Compound  Case  Functional  Remark  Harmonic wavenumber [cm-1]
2×1-reconstructed (100) face of silicon with each row consisting of identically oriented NH<sub>2</sub>–Si–Si–H dimers  band of the Si-N stretch of NH2 bonded to Hf and Si (one mode per cell) at the reacting site after the step N-H* + HfCl4 → N-HfCl3* + HCl, slab model with a cell area of 1.2 nm²  DFT (PBEsol)  the product may have lower forms  648
hydroxylated (101) face of α-cristobalite SiO<sub>2</sub> with 4.9 OH nm⁻² present as single silanols  loss peak (mostly the O-H stretch of weakly hydrogen-bonded OH bonded to Si) in the infrared difference spectrum (after less before, reacting groups only, field normal to the surface, 20 cm-1 line width) of the step O-HfCl3* + H2O → O-HfCl2(OH)* + HCl (earlier: HfCl4 binds at O-H and loses Cl as HCl), slab model with a cell area of 1.6 nm²  r2SCAN+rVV10  such values missed their lab check in r2SCAN+rVV10; the product may have lower forms  3776